Simulation summary

[MACE-MPA-0 (machine-learned potential)] Y₂ZrScP₂ [Immm]: ω_max(Γ) of the simulation cell = 250.7 1/cm, mixing energy relative to YScP and YZrP in the I4/mmm structure = 9.026 meV atom⁻¹
[vdW-DF3-opt2] Cs₂K₂H₃Br [Pmmm]: ω_max(Γ) of the simulation cell = 698.5 1/cm
[MACE-MPA-0 (machine-learned potential)] Sr₄Sn₄AsP₃ [Cm]: ω_max(Γ) of the simulation cell = 311.0 1/cm, mixing energy relative to SrSnAs and SrSnP in the Cmcm structure = 6.202 meV atom⁻¹
[MACE-MPA-0 (machine-learned potential)] Cd₂SnSiBi₄ [I4̄]: ω_max(Γ) of the simulation cell = 250.6 1/cm
[r2SCAN+D3(BJ)] SrAlInSnO₆ [R3]: ω_max(Γ) of the simulation cell = 611.1 1/cm, mixing energy relative to SrIn₂SnO₆ and SrAl₂SnO₆ in the R3̄ structure = 24.73 meV atom⁻¹
[HSE06] Cd2ZnSeS2 [Cmc21]: ω_max(Γ) of the simulation cell = 301.8 1/cm
[SevenNet-0 (machine-learned potential)] AuNi₂In [F222]: ω_max(Γ) of the simulation cell = 203.3 1/cm
[r²SCAN] InGa₄Sb₃P₂ [Imm2]: ω_max(Γ) of the simulation cell = 351.5 1/cm, mixing energy relative to InGa₄Sb₅ and InGa₄P₅ in the Imm2 structure = 51.61 meV atom⁻¹
[GAM] silica [I4̄2d]: ω_max(Γ) of the simulation cell = 1114 1/cm
[vdW-DF-cx] TlInZnSiTe₄ [I222] (remark: doubtful: differences from other cells or methods may come from unequal k-meshes, smearings or other settings): ω_max(Γ) of the simulation cell = 333.4 1/cm
[HSE06] KHg₂GaSe₄ [I4̄]: ω_max(Γ) of the simulation cell = 225.9 1/cm
[GGA-PBEsol] BaMgSeS [Pmm2]: ω_max(Γ) of the simulation cell = 318.1 1/cm, mixing energy relative to BaMgS₂ and BaMgSe₂ in the Pmmn structure = 15.57 meV atom⁻¹
[HSE06] MgCd₃Te₃S [Cm]: ω_max(Γ) of the simulation cell = 316.5 1/cm, mixing energy relative to MgCd₃Te₄ and MgCd₃S₄ in the I4̄2m structure = 19.13 meV atom⁻¹
[rVV10] rock-salt calcium selenide [Fm3̄m]: ω_max(Γ) of the simulation cell = 194.8 1/cm
[GGA-PBEsol] tin dioxide [Pnma]: ω_max(Γ) of the simulation cell = 621.6 1/cm
[r²SCAN] ordered HgAs₁.₂₅P₀.₇₅ [P1]: ω_max(Γ) of the simulation cell = 365.6 1/cm, mixing energy relative to HgP₂ and HgAs₂ in the Pna21 structure = 25.72 meV atom⁻¹
[MACE-MPA-0 (machine-learned potential)] cubic antiperovskite Sr₃GeO [Pm3̄m]: ω_max(Γ) of the simulation cell = 315.7 1/cm
[r²SCAN] K4BeBi2 [R-3m]: ω_max(Γ) of the simulation cell = 665.3 1/cm
[r2SCAN+rVV10] CaPb2Br2Cl4 [Cm]: ω_max(Γ) of the simulation cell = 245.5 1/cm, mixing energy relative to CaPb₂Br₆ and CaPb₂Cl₆ in the C2/m structure = 1.427 meV atom⁻¹
[r2SCAN+D3(BJ)] Cu₂SnGeO₆ [Pmm2] (remark: not the ground state): ω_max(Γ) of the simulation cell = 794.9 1/cm, largest atomic spin magnetic moment = 0.703 μ_B
[HSE06] Cd₃HgZn₂Se₆ [Cm]: ω_max(Γ) of the simulation cell = 210.6 1/cm
[r²SCAN] NaZrRhSn [F4̄3m]: ω_max(Γ) of the simulation cell = 291.8 1/cm
[GGA-PBEsol] Sr4Pd4Sb3As [Imm2]: ω_max(Γ) of the simulation cell = 219.2 1/cm, mixing energy relative to SrPdSb and SrPdAs in the P63/mmc structure = 8.073 meV atom⁻¹
[r²SCAN] SrLaPTe [R3m]: ω_max(Γ) of the simulation cell = 240.1 1/cm